{"formula": "Mg-Pd-Zn compound Mg₅PdZn₂", "sg": "No. 69", "case": "Ag incorporated on the Pd sublattice, 1 of 8 replaced", "xc": "r²SCAN", "substitution energy [eV]": 0.9}
{"formula": "Ti-Sn compound Ti₃Sn", "sg": "No. 221", "xc": "r2SCAN+rVV10", "density of states within about 0.4 eV of the Fermi level [states/eV per atom]": 1.332}
{"formula": "cesium palladium telluride Cs₂PdTe₂", "sg": "No. 71", "case": "(100) surface plane, 8.1 Å thick film", "xc": "rMS-RPBEl", "ionization energy [eV]": 2.4}
{"formula": "4H-ZnS", "case": "Sn incorporated on the Zn sublattice (site 2 of 2), 1 of 16 replaced", "xc": "r2SCAN+rVV10", "computed widest gap near the Fermi level [eV]": 1.146, "computed gap between filled and empty levels [eV]": 1.146, "observed": "undoped ZnS (4H, P63mc): band gap 3.85 eV"}
{"formula": "Hf₈C₄N₃", "sg": "No. 12", "case": "neutral N-on-C antisite (site 2 of 3), 30 atoms/cell", "xc": "r²SCAN", "density of states within about 0.4 eV of the Fermi level [states/eV per atom]": 0.215}
{"formula": "GaBPSb", "sg": "No. 156", "case": "neutral Sb-on-B antisite, 36-atom simulation cell, with respect to the elemental phases", "xc": "GGA-PBEsol", "formation energy [eV]": 2.6}
{"formula": "Ta2AuAl", "case": "(110) film, about 8 Å thick, with Ga for the outermost Al", "xc": "r²SCAN", "work function [eV]": 4.5}
{"formula": "scandium nickel phosphide ScNi₂P₂", "sg": "No. 139", "xc": "GGA-PBEsol", "bulk modulus [GPa]": 175}
{"formula": "Ga₃P₂As", "sg": "No. 156", "xc": "r²SCAN", "lattice constant a [Å]": 3.892, "lattice constant c [Å]": 19.27}
{"formula": "NbTi2Si2C5", "sg": "P3m1", "case": "neutral C-on-Si antisite (site 1 of 2), 30-atom cell", "xc": "r²SCAN", "density of states within about 0.4 eV of the Fermi level [states/eV per atom]": 0.274}
{"formula": "InAl₂P₂As(101̄0)", "sg": "No. 186", "case": "10.4 Å thick film", "xc": "HSE", "mean distance to the nearest neighbour [Å]": 2.408, "distance between the film's outermost nuclei [Å]": 9.217, "shortest distance between two atoms [Å]": 2.247}
{"formula": "titanium iridium germanide Ti₃Ir₂Ge₃", "sg": "No. 189", "case": "(101̄0) surface plane, 12.2 Å thick film", "xc": "HSE", "density of states within about 0.2 eV of the Fermi level [states/eV per atom]": 0.613}
{"formula": "Fe-Co compound Fe₈Co", "sg": "No. 139", "case": "neutral missing Fe atom (next to 2 Co and 6 Fe), 27 atoms/cell", "xc": "r²SCAN", "density of states within about 0.4 eV of the Fermi level [states/eV per atom]": 0.667, "spin polarisation near the Fermi level [%]": -58.69, "net spin moment of the cell [μB]": 66.17, "largest spin moment on one atom [μB]": 2.919}
{"formula": "Eu-Cd-Sn compound EuCdSn", "sg": "No. 186", "case": "(101̄0) surface plane, 4.2 Å thick film", "xc": "HISS", "spin polarisation near the Fermi level [%]": 54.71, "largest spin moment on one atom [μB]": 7.013}
{"formula": "Cs4KCuBi2", "sg": "R-3m", "xc": "HSE", "density [g/cm³]": 4.675, "mean distance to the nearest neighbour [Å]": 3.423, "lattice constant a [Å]": 6.557, "lattice constant c [Å]": 30.12, "mean distance from Cs to its 8 nearest neighbours [Å]": 4.034, "mean distance from K to its 8 nearest neighbours [Å]": 4.092}
{"formula": "BiInSb₂Se₆", "sg": "No. 8", "case": "2D sheet, 1 layer thick", "xc": "r2SCAN+D3(BJ)", "formation energy [eV per atom]": -0.4}